1. ordered Ga0.4Al0.6P [R3m], pressure: 4 GPa: r²SCAN cell volume per atom 19.6 Å3/atom